zinc blende beryllium sulfide, +1.5% (110) biaxial strain by r2SCAN -> energy relative to the unstrained cell 4.329 meV/atom, mean in-plane stress, positive in tension 3.242 GPa
Al₃CuP₂Se₂ (space group P4̄m2), at the lattice parameters of CuGa₃P₂Se₂ by HSE06 -> theoretical smallest direct gap 1.917 eV
η-AuSn4 (space group Ccce), +1.6% uniaxial strain along [001] by HSE06 -> lowest optical phonon at the zone centre (negative if imaginary) 31.60 cm⁻¹
AlCu₂BSe₄ (space group I4̄), uniaxially strained by +3% along [001] by evGW0@PBEsol -> theoretical band gap 2.39 eV
PbK₂Se₂ (space group P3̄m1) by PBEsol (remark: doubtful) -> hole mass (harmonic mean over directions) 1.358 m_e
Cd₂SrO₃ (space group Cmmm) by WC -> density of states within about 0.2 eV of the Fermi level 0.147 states/eV per atom
PdAgSrGe₂ (space group I4̄m2) by HSE06 -> volume 20.7 Å³ per atom
Ba₂SSe (space group R3̄m) by PBEsol -> elastic constant C33 65.64 GPa, elastic constant C44 33.24 GPa, Poisson's ratio (Hill average) 0.264, longitudinal speed of sound in a polycrystal 3.973 km/s, transverse speed of sound in a polycrystal 2.250 km/s, elastic Debye temperature 231.4 K